Computed values

DD-PBE0 on HSE06 geometries predicts that a Sn_{Ga}-Zn_{Ga} pair in monoclinic gallium oxide (charge +1, spin 1/2, on the Ga site with 4 O at a mean 1.84 Å and the Ga site with 6 O at a mean 2.00 Å, about Cs symmetry, nucleus: Ga with 6 O at 1.92 to 2.08 Å, 2.05 Å from the atom with the most spin, mean of 2 alike) (remark: the isotropic part lacks core polarization) has an A_iso(⁶⁹Ga) of -49.9 MHz and a ⁶⁹Ga anisotropic hyperfine parameter b (A∥ = a + 2b) of -0.61 MHz.

r2SCAN+rVV10 predicts that wurtzite AlN alloyed with Mg and V at 8.33% and 4.17% of the cation sites, respectively (stress-free, one quasi-random Al42Mg4V2N48 cell, lowest unconstrained path found for polarization reversal in 48 formula units) has a transition-state volume per cation of 21.54 Å3, a lattice parameter ratio c/a of the transition-state structure of 1.606 and a calculated band gap E_g (at the transition state) of 1.49 eV.

HSE06 hybrid DFT gives the Si vacancy (V_Si) near the SiO2/4H-SiC(1-100) interface (1.0 Å into the 4H-SiC from interface 1, at a site bonded to 3 C + 1 O) (remark: one site in one model; the defect moves or rebonds away from this site; includes a wider rearrangement of the stack; not converged with the cell's size; this method missed its lab check) a vertical transition level for charge +3 to +2 above the VBM of 4H-SiC of 0.71 eV, a lattice relaxation energy following the vertical +3 → +2 transition of 0.68 eV and a mass-weighted displacement ΔQ between charge states +3 and +2 of 1.7 amu^½ Å.

r2SCAN molecular dynamics gives the Si PKA in silicon nitride (β-Si3N4 structure, bonded to 4 N, 182-atom cell at 0 K, kicked along [-0.54 0.06 0.49 -1], 34° from pointing at a bonded neighbour, on a line that passes 0.3 Å from the Si atom 3.0 Å ahead, one trajectory after a recoil of 97.2 eV) a time of maximum E_pot of 63.1 fs, a PKA displacement at the potential energy maximum of 4.06 angstrom, a minimum N–N pair separation r_min attained in the simulation box of 1.25 angstrom, a N–Si distance of closest approach in the simulation cell of 1.17 angstrom and a minimum Si–Si pair separation r_min attained in the simulation box of 1.38 angstrom.

DD-RSH-CAM + a hydrogenic model with r2SCAN's band mass predicts that interstitial Na in MgZn7Se8 in F-43m (an ordered alloy) (remark: a lower state may be missing; this method missed its lab check) has a trap level E_t − E_v (0/+) of 3.18 eV and a trap depth E_c − E_t (0/+) of 0.02 eV.

rev-vdW-DF2 predicts that the band of the Si-Cl stretch of Cl bonded to Si (one mode per cell) at the reacting site before the step Cl* + H* → HCl(g) (at the two atoms of one dimer (Si-Cl and Si-H)) on (001)-oriented silicon (2×1 surface, bare apart from the active site) (2.4 nm² cell) (remark: not checked against measurements) has an integrated IR absorption intensity per cell, polarised along the surface normal of 21 km/mol.

RPBE ΔSCF on r2SCAN+rVV10 geometries predicts that a C atom (bonded to H and 2 C, and to Ru of the surface; C-C 1.44 to 1.45 Å, C-surface Ru 2.42 Å) of intact adsorbed Mo(C6H6)2 on clean Ru(0001) (coverage 0.99 per nm²) (remark: its lab check passed, but had no case like this; partly dissociated, with a bond stretched by over 18%; at best metastable, as a reacted form is lower) has a binding energy of the C 1s photoemission line (zero at the Fermi level, calibrated using one measured line) of 284.51 eV.

optB88-vdW on rev-vdW-DF2 geometries gives an ordered monolayer of the sulfonic acid C6H6O3S (R-SO3H → RSO3* + ½ H2, R = phenyl) on clean Ta(110) (remark: this kind of calculation missed its lab check; at one density or more, a packing with broken molecules is lower, so the layer may not last; at one density or more, a ring has leant over, and binds through its carbons) a grafting density σ with minimum energy per molecule (σ = 3.72, 4.35 or 5.21) of 3.72 molecules/nm².

harmonic transition-state theory on optB88-vdW//rev-vdW-DF2 predicts that the reaction Rh(C2H4)2(acac)* → Rh(C2H4)(acac)* + C2H4* on Rh(211) precovered with 7.9 O per nm² (1.78 nm² cell, acac: acetylacetonate) (remark: the same calculation in rev-vdW-DF2 missed its lab check on clean surfaces' barriers; the surface itself rearranges; DFT didn't follow the whole path; may be too fast, as any rise to the separated fragments isn't counted) has a base-10 logarithm of the forward reaction rate constant in s⁻¹ at 200 °C of 0.5, a base-10 logarithm of the forward reaction rate constant in s⁻¹ at 300 °C of 2.6 and a base-10 logarithm of the forward reaction rate constant in s⁻¹ at 400 °C of 4.2.

HSE06 ΔSCF on r2SCAN+rVV10 geometries gives a C atom (bonded to 3 H and C; one of 2 alike) of intact adsorbed acetylacetone (enol) on surface-fluorinated (-111)-oriented monoclinic HfO2 (fluorine areal density 18.3 nm⁻²) (coverage 0.76 per nm²) (remark: not checked against measurements; the surface is metastable, as it has a lower form; a bond of the surface opens) a C 1s chemical shift relative to C bonded to 3 H and C in gas-phase Hacac, mean of 2 such atoms of 1.34 eV.

transition-state theory on rev-vdW-DF2//r2SCAN+rVV10 predicts that the reaction GeH4(g) + H* → GeH3* + H2(g) (exchange with a surface group; the molecule's H atom bonds to the surface group's H atom, and the rest of the molecule stays on the surface) at a surface N adatom on N-adatom 2×2 surface of AlN(0001), covered with H (1.00 nm² cell) (remark: not checked against measurements) has a log₁₀ of the rate of crossing the barrier from the gas, per free site, in s⁻¹, at p = 1 Torr and T = 1100 °C of -6.1, a log₁₀ of the rate of crossing the barrier from the gas, per free site, in s⁻¹, at p = 1 Torr and T = 1350 °C of -4.6 and a log₁₀ of the rate of crossing the barrier from the gas, per free site, in s⁻¹, at p = 1 Torr and T = 1600 °C of -3.5.

r2SCAN+rVV10 predicts that orthorhombic Pca2₁ ZrO2 (clamped to the polar phase's (101) plane at +2% biaxial strain, in its own lowest orientation) has an ECN of Zr of 6.7, a mean interatomic distance from Zr to its bonded neighbors of 2.156 angstrom, an ECN of O of 3.4 and a mean interatomic distance from O to its bonded neighbors of 2.156 angstrom.

r2SCAN meta-GGA predicts that a F_{O}-Ti_{Hf} pair in hafnon (hafnium silicate) (charge +1, atom: Ti with 7 O at 1.94 to 2.27 Å, part of the defect) has a net Bader charge on Ti in the ground state of 2.40 e.

rev-vdW-DF2 predicts that inward diffusion of H at the Si-terminated TaSi2(10-12) surface (the most weakly bound atom of an adsorbed layer of 9.8 H atoms/nm² (10 per cell), with the others left on the surface, from its most stable site on the surface to that up to 2.15 Å deep) (remark: not checked against measurements; metastable, as a structure with another adatom moved lies lower) has an energy barrier for the entire pathway, neglecting zero-point vibrational energy of 1.16 eV, a zero-point vibrational energy (ZPVE) correction to the barrier height of -0.03 eV and a ν_0(300 °C) of 9.4e+12 s⁻¹.

optB88-vdW//rev-vdW-DF2 predicts that AlCl3(ads) on AlCl-precovered Ir(111) with an AlCl areal density of 4.8 × 10^14 cm⁻² (1.03 nm² cell) (remark: the same calculation in rev-vdW-DF2 missed its lab check on clean surfaces; an adsorbed state may be short-lived) has an E_ads (negative if bound) of -2.22 eV and a ΔΔE_ads vs. clean surface (positive = weaker binding) of -0.18 eV.

r2SCAN+rVV10 gives the reaction Zn-O + NH3 → Zn-NH2 + H-O of one molecule with one Zn-O bond in amorphous phase of ZnSnO3 (lowest found in a search over such bonds) (remark: this method missed its lab check on reaction energies; a learned potential made the glass; the search is unsure in glasses with a metal; the attacked bond doesn't fully break; includes a lasting rearrangement of the glass) a ΔE_r with respect to the isolated gas molecule and the empty glass host (exothermic if < 0) of 0.15 eV.

r2SCAN meta-GGA predicts that H-for-O substitution in the TiN(001)/a-Ta2O5/TiN(001) stack (excess O: 5.2 nm⁻²) (2.3 Å from the electrode's outer plane at interface 1, at a site bonded to 1 Ta + 1 Ti, 8.6×10¹³ per cm²) (remark: one site in one model; the defect moves or rebonds away from this site; includes a wider rearrangement of the stack; not checked against measurements) has a ΔE_f at the gate-electrode Fermi level, H2 and O2 molecules as references of 4.05 eV.

RPBE ΔSCF on r2SCAN+rVV10 geometries predicts that a C atom (bonded to 2 H and C, and to 3 Mo of the surface; one of 2 alike) of intact adsorbed (2,4-dimethylpentadienyl)(ethylcyclopentadienyl)ruthenium on bare Mo(110) (coverage 0.89 per nm²) (remark: not checked against measurements; partly dissociated, with a bond stretched by over 18%) has a core-level C 1s binding-energy shift (relative to C bonded to 2 H, C and Ru in gaseous Ru(EtCp)(dmpd), after adding the adsorbate-free surface's work function) of -0.18 eV.

PBEsol on r2SCAN geometries gives an K atom occupying an W site in amorphous WSi2 (mean over sites) (remark: not checked against measurements; a learned potential made the glass; some hops differ from the host atom's; only 1 site gave a value; sites were chosen for an easy hop of the host's atom) a vacancy-hop activation energy relative to W self-diffusion (migration barrier difference minus binding energy) of -3.53 eV.

r2SCAN+rVV10 predicts that α-quartz SiO2(10-10) with 7.6 vicinal silanols per nm², after replacing 0.8 OH per nm² by F (1.31 nm² cell) has a ⟨q_Bader⟩ before modification, surface Si sites taking up 1 added F of 3.36 e, a Q_Bader (mean, after modification) of surface Si bonded to 1 added F of 3.37 e, an average backbond length to O before the modification for surface Si bound to 1 of the added F (intact backbonds only) of 1.612 angstrom and an avg. Si-O back bond length, modified surface, intact bonds, surface Si with 1 added F of 1.602 angstrom.

harmonic transition-state theory on RPBE//rev-vdW-DF2 gives the reaction H2* → 2 H* on Si-terminated tetragonal WSi2(112) precovered with 14.5 Si per nm² (1.24 nm² cell) (remark: the surface itself rearranges; the layer rearranges into a lower form than its reference; the search may have missed a lower arrangement of the layer) a common logarithm of the reaction probability per molecule striking the surface from the gas at 300 °C of -5.5.

HSE06 hybrid DFT predicts that a Ga_{As}-Mg_{Ga} pair in gallium arsenide (in its lowest form at each charge) has a (0/-1) charge transition level above the VBM at -1.5% hydrostatic volume change of 0.280 eV, a (0/-1) charge transition level above the VBM at +1.5% hydrostatic volume change of 0.298 eV, a (0/-1) transition level above the valence band maximum under -2% biaxial (001) in-plane strain, for the lowest-energy orientation of 0.239 eV, a (0/-1) transition level above the valence band maximum under +2% biaxial (001) in-plane strain, for the lowest-energy orientation of 0.190 eV, a defect level E(0/-1) − E_v in the most stable orientation, uniaxially stressed along [110] to -1% strain of 0.223 eV and a defect level E(0/-1) − E_v in the most stable orientation, uniaxially stressed along [110] to +1% strain of 0.280 eV.

rev-vdW-DF2 gives the reaction Co(iPr-amd)2* + H* → Co(iPr-amd)* + HiPr-amd* on Co(0001) (HiPr-amd: N,N'-diisopropylacetamidine, iPr-amd: N,N'-diisopropylacetamidinate) (remark: this method missed its lab check; a lower minimum lies just before the saddle; DFT didn't follow the whole path) an E_act vs. separately adsorbed reactants of 0.98 eV.

r2SCAN+rVV10 predicts that a shorted capacitor of tetragonal (P4mm) BaTiO3 (001) on SrO-ended SrRuO3(001) and under TiN(001) (17 cation planes thick, ending in TiO2, cubic perovskite SrRuO3 and rock-salt TiN strained to fit the film, abrupt single-domain model, polarized away from the top interface, at the interface that the polarization points away from) (remark: not checked against measurements; the top electrode is strained by up to 6.1%) has an areal number density of film O to electrode Ti contacts of 12.7 per nm², a min. contact length (film O to electrode Ti) of 2.01 angstrom, a mean contact distance d(O_film–Ti_electrode) of 2.03 angstrom, an areal number density of film Ti to electrode N contacts of 6.4 per nm², a min. contact length (film Ti to electrode N) of 2.15 angstrom and a mean contact distance d(Ti_film–N_electrode) of 2.15 angstrom.